First-principles data

* K<sub>2</sub>SeI<sub>4</sub> (I4/mmm): PBEsol ΔH<sub>f</sub> -1.01 eV atom⁻¹
* In<sub>5</sub>PSb<sub>4</sub> (I-4): PBEsol ΔH<sub>f</sub> -0.09 eV atom⁻¹